Simulation summary

## In3Al3N2As4 in P3m1, no. 156, germanium dopant on an arsenic site (site 3 of 4), 1 of 12 replaced
PET-OMAD-S (machine-learned potential) results
substitution energy: 1.73 eV

## YSc3In2N6 in P-3m1, no. 164, neutral hydrogen in an interstitial position, 36-site supercell
DFT-HSE06 results
calculated widest band gap in the vicinity of the Fermi level: 1.751 eV
calculated HOMO-LUMO energy gap ΔEHL: 0.000 eV

## Ba2FeWO6 in Fm-3m, Ga substituting for Fe, 1 in 4
DFT-r2SCAN results
D(E) averaged from about 0.4 eV below to about 0.4 eV above EF: 0.134 states/eV per atom
spin polarization ratio near the Fermi energy: -98.08 %
total spin magnetic moment of the cell: 11 μB
largest local magnetic moment (spin contribution): 3.688 μB

## AuCu5 in P-62m, no. 189, (10-10) slab, d_slab = 15.6 Å
HSEsol results
work function φ: 4.39 eV